Computed values

Q: What does r²SCAN give for Zr2NbAl9 (C2/m)?
A: The density of states within about 0.4 eV of the Fermi level is 0.279 states/eV per atom.